* TiYF6(001) surface [Fm-3m, No. 225], film thickness 8.2 Å: r2SCAN meta-GGA largest local spin magnetic moment μ_spin 0.719 μB